Simulation summary

We ran DFT (r2SCAN) on interstitial C in beta-Ga2O3 (C2/m) (net spin 1 μB at charge -1 and 0 μB at charge -2) (remark: the host also self-traps holes; from an extrapolated curve; such barriers missed their lab check, and real ones can be far lower) and found that its classical hole trapping barrier from configuration-coordinate potential energy curves, defect charge -2 before capture is 1.09 eV.